First-principles data

r2SCAN meta-GGA run on amorphous indium-gallium oxide (2:1 In:Ga), Ga atom (bonded to 4 O; 3.10 Å from the defect) at interstitial H (charge -1; as H on metal; nearest metals In at 1.9 Å, In at 2.3 Å, Ga at 3.0 Å, Ga at 3.1 Å and In at 3.2 Å) (remark: such values missed their lab check; a learned potential made the glass; usually not the lowest form at this charge) finished: ⁷¹Ga NMR quadrupolar coupling parameter C_Q = 21.8 MHz, electric-field-gradient (EFG) asymmetry η = 0.02
RPBE//rev-vdW-DF2 run on the reaction Ir(C2H4)2(acac)* → Ir(C2H4)(acac)* + C2H4* on Ir(111) precovered with 5.6 CO per nm², 1.61 nm² cell, acac: acetylacetonate finished: energy of the activated complex relative to the reactant in the gas phase = 2.90 eV
HSE06 on r2SCAN geometries run on amorphous mixed oxide of indium, gallium and zinc in the atomic proportions 2:1:2, hydroxyl's O at interstitial H (charge +1) (remark: such values missed their lab check; a learned potential made the glass; some sites aren't minima in HSE06; some sites include a lasting rearrangement of the glass) finished: mean absolute nuclear quadrupole coupling constant C_Q of oxygen-17 across 28 sites = 5.20 MHz, lower end of the range of ¹⁷O C_Q magnitudes across 28 sites = 3.02 MHz, largest absolute ¹⁷O quadrupole coupling constant C_Q among 28 sites = 7.07 MHz, 1σ variation over 28 sites in the unsigned ¹⁷O NMR quadrupolar coupling C_Q = 1.05 MHz, ⟨abs(C_Q)⟩ of ¹⁷O over 4 sites bonded to 2 In = 6.06 MHz, average absolute ¹⁷O quadrupole coupling constant C_Q for the 3 sites where O is bonded to 2 In and 1 Ga = 3.85 MHz
r2SCAN-D4//ωB97X-D3(BJ) run on reaction of SiCl(OH)3 with H2O to form Si(OH)4 and HCl in the gas phase finished: enthalpy change of the reaction at 298 K = -14.5 kJ/mol
RPBE ΔSCF on r2SCAN+rVV10 geometries run on clean (100)-oriented TiN surface, C atom (in CH3O; bonded to 3 H and O) of the adsorbed product of the step MeOH → OMe* + H* (MeOH dissociates at a bond to H), surface coverage 0.86 nm⁻² (remark: its lab check passed, but had no case like this; the program warned about the relaxation's electronic state; the product may have lower forms; the hole is probably overscreened in this small cell) finished: binding energy of the C 1s photoemission line (zero at the Fermi level, calibrated using one measured line) = 286.75 eV
ωB97X-D3(BJ) run on the transition state of the gas-phase abstraction Pt(CH3)3Cp + CH3 → Pt(CH2)(CH3)2Cp + CH4, doublet path finished: imag. freq. (abs. value) = 1799 1/cm, Hirshfeld partial charge summed over the first reactant's atoms = 0.04 e, net unpaired spin population on the atoms from the first reactant = 0.49
r2SCAN meta-GGA run on amorphous indium-gallium oxide (1:2 In:Ga), O atom (bonded to 1 In and 3 Ga; to 1 In and 2 Ga without the defect; 2.80 Å from the defect) at an O vacancy holding one H (charge -1; as H on metal; the missing O was bonded to 1 In and 2 Ga; nearest metals Ga at 1.6 Å, In at 1.7 Å, Ga at 2.1 Å, Ga at 3.2 Å and Ga at 3.8 Å) (remark: not checked against measurements; a learned potential made the glass; metals trap two of the electrons, and in HSE06 such forms are almost never as stable as charge +1; without the cell's charged background, about 0.2 eV higher per unit of positive charge; with the core hole its sign may differ) finished: initial-state ΔBE(O 1s) vs. the O mean in the defect-free film = 0.17 eV, initial-state chemical shift of the O 1s XPS binding energy from the same atom's defect-free value = 0.10 eV
r2SCAN+rVV10//rev-vdW-DF2 run on Pt(cod)* + O* ⟶ Pt(cyclo[CH2CH2CHCHCH2CHCHCH])* + OH* over platinum(111), cod: 1,5-cyclooctadiene (remark: this method puts whole depositions too far uphill) finished: reaction energy with each species adsorbed separately = 0.22 eV
DFT (PBEsol) run on (0001) surface of β-Si3N4 bearing 6.0 NH2 and 6.0 NH per square nanometer, band of the wag of NH2 bonded to two Si (one mode per cell) at the reacting site after the step N-MoF5* + NH3 → N-MoF4(NH2)* + HF (earlier: MoF6 binds at N-H and loses F as HF; one surface proton had also moved), cell area 1.5 nm² (remark: not checked against measurements; the product may have lower forms) finished: absolute IR intensity A per cell (E-field perpendicular to the surface) = 13 km/mol
PBEsol on r2SCAN geometries run on TiB2 (space group P6/mmm), rhodium diffusing by the vacancy mechanism, substitutional on the Ti site, paired with V_Ti (remark: the same calculation in r2SCAN missed its lab check; may not be converged with the cell's size) finished: extrinsic diffusion activation energy (fixed vacancy concentration) = 4.94 eV
r2SCAN+rVV10 run on GeSe (amorphous), reaction Ge-Ge + H2S → Ge-SH + H-Ge of one molecule with one Ge-Ge bond, at one 2.59 Å bond picked for a low transition state, with the attacked Ge bonded to 3 Se and 1 Ge, and the leaving Ge to 2 Se and 2 Ge at angles of 95°, 100° and 168° to the bond, in the product (remark: a learned potential made the glass; other bonds change too) finished: attacked-Ge Bader charge = 0.76 e, leaving Ge Bader charge = 0.82 e, net Bader charge on the reacting molecule's S = -0.44 e, Bader charge of the transferred hydrogen = -0.27 e
r2SCAN molecular dynamics run on F-modified W(110) (1.2 F nm⁻² added to the bare surface), recoil ejection of WF from the surface, kick along the outward normal to the group WF as a whole with ligands that it shared with its neighbours, which has 10 W-W and 1 F-W bonds to the surface and whose W lies 1.62 Å below the highest atom, 0.85 nm² cell at 0 K (remark: this method missed its lab check on differences between elements' cohesive energies; the threshold for a recoil of one of its atoms alone could be quite different) finished: threshold energy for recoil ejection = 11.1 eV, ratio of threshold recoil energy to frozen-atom removal energy = 1.08